According to GGA-PBE, the (11-20) Cd<sub>3</sub>Se<sub>2</sub>Te surface [P3m1] (4.5 Å film) has a mean distance to the nearest neighbour of 2.641 Å, a distance between the film's outermost nuclei of 3.057 Å and a shortest distance between two atoms of 2.604 Å. According to GGA-PBE, a neutral N vacancy (next to 4 Mo and 2 W) in WMoN2 [Pmm2] (32-atom cell) has a density of states within about 0.4 eV of the Fermi level of 0.466 states/eV per atom.